First-principles data

Within r²SCAN, Rb2MnSe2 (Ibam) (remark: not the ground state) is found to have a maximum site-projected spin moment of 4.442 μB.